DFT results

## amorphous In-Ga-O with In:Ga = 1:2, Ga atom (neighbours O at 1.84, 1.87, 1.88 and 1.89 Å; nearest metal In at 2.95 Å; 4.27 Å from the defect) at an O vacancy (charge +1; the missing O was bonded to 1 In and 2 Ga; nearest metals Ga at 1.5 Å, Ga at 1.9 Å, In at 2.4 Å, Ga at 3.5 Å and Ga at 3.5 Å)
LAK on r2SCAN geometries results
remark: a learned potential made the glass; this form is never the stable one in HSE06
s-channel spin population in the atom's projector augmented-wave sphere: 0.006 electrons
p contribution to the atom's net spin in its projector augmented-wave (PAW) sphere: 0.007 electrons
d-orbital spin population in the atom's PAW sphere: 0.001 electrons

## amorphous In-Ga-Zn oxide (In:Ga:Zn = 3:1:1), In atom (neighbours O at 2.06, 2.07, 2.12, 2.12 and 2.40 Å; nearest metal Ga at 3.17 Å; 3.98 Å from the defect) at an O vacancy holding one H (charge 0; as H on metal; the missing O was bonded to 3 In and 1 Ga; nearest metals Ga at 1.6 Å, In at 2.3 Å, In at 2.5 Å, In at 3.6 Å and Ga at 3.8 Å)
LAK on r2SCAN geometries results
remark: a learned potential made the glass; it may ionize in a larger cell; this form is never the stable one in HSE06
s-channel spin population in the atom's projector augmented-wave sphere: 0.004 electrons
p contribution to the atom's net spin in its projector augmented-wave (PAW) sphere: 0.002 electrons
d-orbital spin population in the atom's PAW sphere: 0.000 electrons

## amorphous InGaZnO4 of low density (5.24 g/cm³), H atom (neighbours Zn at 1.77 Å (which has 4 O), In at 2.38 Å (5 O); nearest O at 2.29 and 2.43 Å) with the most spin in its sphere at interstitial H (charge 0; as H on metal; nearest metals Zn at 1.8 Å, In at 2.4 Å, Zn at 2.6 Å, In at 2.7 Å and Zn at 2.8 Å)
LAK on r2SCAN geometries results
remark: a learned potential made the glass; the structure isn't a minimum in HSE06; this form is never the stable one in HSE06
s-channel spin population in the atom's projector augmented-wave sphere: 0.211 electrons

## amorphous Ga-Zn oxide (Ga:Zn = 5:1), O atom (neighbours Ga at 1.81 Å (which has 5 O), Ga at 1.81 Å (4 O), Ga at 2.28 Å (4 O); 4.45 Å from the defect) at an O vacancy holding one H (charge 0; as H on metal; the missing O was bonded to 3 Ga; nearest metals Ga at 1.8 Å, Ga at 1.9 Å, Ga at 2.3 Å, Ga at 2.9 Å and Ga at 3.3 Å)
LAK on r2SCAN geometries results
remark: a learned potential made the glass; this form is never the stable one in HSE06
s-channel spin population in the atom's projector augmented-wave sphere: 0.004 electrons
p contribution to the atom's net spin in its projector augmented-wave (PAW) sphere: 0.040 electrons

## amorphous In-Ga-Zn oxide (In:Ga:Zn = 5:1:6), O atom (neighbours Ga at 1.81 Å (which has 3 O), Zn at 2.01 Å (5 O), Zn at 2.03 Å (4 O), Zn at 2.42 Å (5 O); 2.6 Å from the defect) at an O vacancy (charge +1; the missing O was bonded to 2 In and 1 Ga; nearest metals Ga at 1.6 Å, In at 2.0 Å, Zn at 3.2 Å, Zn at 3.3 Å and In at 3.3 Å)
HSE06 on r2SCAN geometries results
remark: a learned potential made the glass; this form is never the stable one in HSE06
s-channel spin population in the atom's projector augmented-wave sphere: 0.003 electrons
p contribution to the atom's net spin in its projector augmented-wave (PAW) sphere: 0.054 electrons

## amorphous Ga2O3, Ga atom (neighbours O at 1.85, 1.86 and 1.87 Å; H at 1.93 Å; nearest metal Ga at 2.71 Å; 1.65 Å from the defect) at an O vacancy holding one H (charge 0; as H on metal; the missing O was bonded to 3 Ga; nearest metals Ga at 1.6 Å, Ga at 1.8 Å, Ga at 2.0 Å, Ga at 3.2 Å and Ga at 3.4 Å)
LAK on r2SCAN geometries results
remark: a learned potential made the glass; this form is never the stable one in HSE06
s-channel spin population in the atom's projector augmented-wave sphere: 0.062 electrons
p contribution to the atom's net spin in its projector augmented-wave (PAW) sphere: 0.063 electrons
d-orbital spin population in the atom's PAW sphere: 0.009 electrons

## amorphous In-Ga-Zn oxide (In:Ga:Zn = 1:1:2), O atom (neighbours Zn at 1.97 Å (which has 4 O), Zn at 2.06 Å (4 O), In at 2.16 Å (6 O), In at 2.26 Å (6 O); 3.02 Å from the defect) at an O vacancy (charge +1; the missing O was bonded to 2 In and 2 Zn; nearest metals Zn at 1.7 Å, In at 2.3 Å, In at 2.8 Å, Zn at 3.1 Å and Ga at 3.1 Å)
r2SCAN meta-GGA results
remark: a learned potential made the glass; it may ionize in a larger cell; this form is never the stable one in HSE06
s-channel spin population in the atom's projector augmented-wave sphere: 0.008 electrons
p contribution to the atom's net spin in its projector augmented-wave (PAW) sphere: 0.042 electrons

## non-crystalline In–Ga–Zn oxide with [In]:[Ga]:[Zn] = 1:4:1, O atom (neighbours Zn at 1.98 Å (which has 4 O), In at 2.08 Å (5 O), In at 2.14 Å (6 O); 3.71 Å from the defect) at an O vacancy holding one H (charge 0; as H on metal; the missing O was bonded to 3 Ga; nearest metals Ga at 1.8 Å, Ga at 2.0 Å, Ga at 2.3 Å, In at 2.9 Å and Zn at 3.1 Å)
r2SCAN meta-GGA results
remark: a learned potential made the glass; the structure isn't a minimum in HSE06; this form is never the stable one in HSE06
s-channel spin population in the atom's projector augmented-wave sphere: 0.007 electrons
p contribution to the atom's net spin in its projector augmented-wave (PAW) sphere: 0.076 electrons

## non-crystalline In–Ga–Zn oxide with [In]:[Ga]:[Zn] = 1:3:6, H atom (neighbours Zn at 1.74 Å (which has 3 O), Zn at 1.75 Å (3 O); nearest O at 2.42 and 2.45 Å) with the most spin in its sphere at interstitial H (charge 0; as H on metal; nearest metals Zn at 1.7 Å, Zn at 1.7 Å, Ga at 2.8 Å, Zn at 2.8 Å and Zn at 3.1 Å)
r2SCAN meta-GGA results
remark: a learned potential made the glass; the structure isn't a minimum in HSE06; this form is never the stable one in HSE06
s-channel spin population in the atom's projector augmented-wave sphere: 0.166 electrons

## amorphous In-Zn-O with In:Zn = 1:3, O atom (neighbours Zn at 1.98 Å (which has 4 O), Zn at 2.06 Å (5 O), Zn at 2.08 Å (4 O), In at 2.36 Å (4 O); 2.64 Å from the defect) at an O vacancy (charge +1; the missing O was bonded to 1 In and 3 Zn; nearest metals In at 1.9 Å, Zn at 2.0 Å, Zn at 2.1 Å, Zn at 2.3 Å and Zn at 3.4 Å)
LAK on r2SCAN geometries results
remark: a learned potential made the glass; it may ionize in a larger cell; this form is never the stable one in HSE06
s-channel spin population in the atom's projector augmented-wave sphere: 0.007 electrons
p contribution to the atom's net spin in its projector augmented-wave (PAW) sphere: 0.064 electrons

## non-crystalline In–Ga–Zn oxide with [In]:[Ga]:[Zn] = 1:3:2, O atom (neighbours Ga at 1.88 Å (which has 4 O), Zn at 1.95 Å (4 O), Zn at 2.13 Å (5 O), Zn at 2.25 Å (5 O); 2.31 Å from the defect) at interstitial H (charge 0; as H on metal; nearest metals Zn at 1.7 Å, Ga at 2.8 Å, Ga at 2.8 Å, Zn at 3.0 Å and Zn at 3.1 Å)
LAK on r2SCAN geometries results
remark: a learned potential made the glass; the structure isn't a minimum in HSE06; this form is never the stable one in HSE06
s-channel spin population in the atom's projector augmented-wave sphere: 0.007 electrons
p contribution to the atom's net spin in its projector augmented-wave (PAW) sphere: 0.154 electrons

## amorphous Ga-Zn-O with Ga:Zn = 1:1, Ga atom (neighbours O at 1.88, 1.88 and 1.89 Å; nearest metal Zn at 2.94 Å; 1.81 Å from the defect) with the most spin in its sphere at an O vacancy (charge +1; the missing O was bonded to 2 Ga and 1 Zn; nearest metals Ga at 1.8 Å, Zn at 2.5 Å, Ga at 2.7 Å, Zn at 3.6 Å and Ga at 3.7 Å)
r2SCAN meta-GGA results
remark: a learned potential made the glass; this form is never the stable one in HSE06
s-channel spin population in the atom's projector augmented-wave sphere: 0.177 electrons
p contribution to the atom's net spin in its projector augmented-wave (PAW) sphere: 0.131 electrons
d-orbital spin population in the atom's PAW sphere: -0.001 electrons

## non-crystalline In–Ga–Zn oxide with [In]:[Ga]:[Zn] = 5:1:3, In atom (neighbours O at 2.08, 2.15, 2.16, 2.18 and 2.19 Å; nearest metal Zn at 3.16 Å; 5.02 Å from the defect) at an O vacancy (charge +1; the missing O was bonded to 2 In, 1 Ga and 1 Zn; nearest metals In at 2.1 Å, Zn at 2.3 Å, In at 2.6 Å, In at 3.2 Å and Ga at 3.2 Å)
LAK on r2SCAN geometries results
remark: a learned potential made the glass; it may ionize in a larger cell; this form is never the stable one in HSE06
s-channel spin population in the atom's projector augmented-wave sphere: 0.005 electrons
p contribution to the atom's net spin in its projector augmented-wave (PAW) sphere: 0.000 electrons
d-orbital spin population in the atom's PAW sphere: 0.000 electrons

## amorphous In-Ga oxide (In:Ga = 1:5), O atom (neighbours Ga at 1.86 Å (which has 4 O), Ga at 1.93 Å (5 O), In at 2.04 Å (5 O); 2.59 Å from the defect) at interstitial H (charge 0; as unbonded H; nearest metals Ga at 2.2 Å, Ga at 2.9 Å, Ga at 3.0 Å, Ga at 3.1 Å and Ga at 3.1 Å)
HSE06 on r2SCAN geometries results
remark: a learned potential made the glass; this form is never the stable one in HSE06
s-channel spin population in the atom's projector augmented-wave sphere: 0.001 electrons
p contribution to the atom's net spin in its projector augmented-wave (PAW) sphere: 0.029 electrons

## amorphous Ga-Zn-O with Ga:Zn = 1:2, Zn atom (neighbours O at 1.92, 1.93, 1.98 and 2.16 Å; nearest metal Ga at 2.86 Å; 5.1 Å from the defect) at an O vacancy (charge +1; the missing O was bonded to 1 Ga and 3 Zn; nearest metals Ga at 1.6 Å, Zn at 2.3 Å, Zn at 2.4 Å, Zn at 2.5 Å and Ga at 3.5 Å)
r2SCAN meta-GGA results
remark: a learned potential made the glass; this form is never the stable one in HSE06
s-channel spin population in the atom's projector augmented-wave sphere: 0.002 electrons
p contribution to the atom's net spin in its projector augmented-wave (PAW) sphere: 0.003 electrons
d-orbital spin population in the atom's PAW sphere: 0.003 electrons

## amorphous In-Ga-Zn oxide (In:Ga:Zn = 1:2:1), Zn atom (neighbours O at 1.95, 1.95, 1.96 and 1.97 Å; H at 1.94 Å; nearest metal Ga at 3.07 Å; 1.94 Å from the defect) at interstitial H (charge 0; as H on metal; nearest metals Zn at 1.9 Å, Ga at 2.7 Å, Ga at 3.0 Å, Ga at 3.2 Å and Zn at 3.4 Å)
r2SCAN meta-GGA results
remark: a learned potential made the glass; the structure isn't a minimum in HSE06; this form is never the stable one in HSE06
s-channel spin population in the atom's projector augmented-wave sphere: -0.009 electrons
p contribution to the atom's net spin in its projector augmented-wave (PAW) sphere: -0.004 electrons
d-orbital spin population in the atom's PAW sphere: 0.045 electrons

## amorphous In-Zn-O with In:Zn = 1:1, In atom (neighbours O at 2.09, 2.11, 2.18 and 2.53 Å; nearest metal Zn at 3.16 Å; 2.14 Å from the defect) with the most spin in its sphere at an O vacancy (charge +1; the missing O was bonded to 3 In and 1 Zn; nearest metals In at 2.1 Å, In at 2.5 Å, Zn at 2.6 Å, In at 2.9 Å and Zn at 3.4 Å)
LAK on r2SCAN geometries results
remark: a learned potential made the glass; it may ionize in a larger cell; this form is never the stable one in HSE06
s-channel spin population in the atom's projector augmented-wave sphere: 0.140 electrons
p contribution to the atom's net spin in its projector augmented-wave (PAW) sphere: 0.079 electrons
d-orbital spin population in the atom's PAW sphere: -0.004 electrons

## amorphous In-Ga-Zn oxide (In:Ga:Zn = 3:1:2), Zn atom (neighbours O at 1.88, 1.97 and 2.04 Å; nearest metal Zn at 2.82 Å; 2.09 Å from the defect) at an O vacancy (charge +1; the missing O was bonded to 1 In, 1 Ga and 2 Zn; nearest metals Zn at 2.1 Å, Zn at 2.1 Å, In at 2.5 Å, Ga at 2.9 Å and Ga at 3.2 Å)
HSE06 on r2SCAN geometries results
remark: a learned potential made the glass; it may ionize in a larger cell; this form is never the stable one in HSE06
s-channel spin population in the atom's projector augmented-wave sphere: 0.041 electrons
p contribution to the atom's net spin in its projector augmented-wave (PAW) sphere: 0.035 electrons
d-orbital spin population in the atom's PAW sphere: 0.006 electrons

## amorphous In-Ga-O with In:Ga = 1:1, O atom (neighbours In at 2.11 Å (which has 5 O), In at 2.21 Å (5 O), In at 2.21 Å (6 O), In at 2.34 Å (7 O); 2.97 Å from the defect) at an O vacancy holding two H (charge +1; as H2; the missing O was bonded to 1 In and 2 Ga; nearest metals Ga at 1.8 Å, In at 2.1 Å, Ga at 3.0 Å, Ga at 3.0 Å and Ga at 3.2 Å)
HSE06 on r2SCAN geometries results
remark: a learned potential made the glass; it may ionize in a larger cell; this form is never the stable one in HSE06
s-channel spin population in the atom's projector augmented-wave sphere: 0.010 electrons
p contribution to the atom's net spin in its projector augmented-wave (PAW) sphere: 0.067 electrons

## non-crystalline In–Ga–Zn oxide with [In]:[Ga]:[Zn] = 2:1:1, In atom (neighbours O at 2.09, 2.10, 2.16, 2.19 and 2.23 Å; nearest metal In at 3.12 Å; 4.32 Å from the defect) at an O vacancy (charge +1; the missing O was bonded to 3 In; nearest metals In at 1.8 Å, In at 2.1 Å, In at 2.3 Å, In at 3.1 Å and Ga at 3.3 Å)
r2SCAN meta-GGA results
remark: a learned potential made the glass; it may ionize in a larger cell; this form is never the stable one in HSE06
s-channel spin population in the atom's projector augmented-wave sphere: 0.006 electrons
p contribution to the atom's net spin in its projector augmented-wave (PAW) sphere: 0.002 electrons
d-orbital spin population in the atom's PAW sphere: 0.000 electrons